Simulation summary

r2SCAN + spin-orbit coupling predicts that Ca$_{2}$MgBiSb (Cmc2$_{1}$, orthorhombic) has a valence spin splitting of 11 meV, a valence spin splitting coefficient α of 0.32 eV Å, a conduction spin splitting of 0.00 meV and a conduction spin splitting coefficient α of 0.12 eV Å.
r2SCAN+rVV10 predicts that Ba$_{3}$Pd$_{2}$Bi$_{4}$ (C2/m, monoclinic) has an elastic constant (C46) of 6.1 GPa.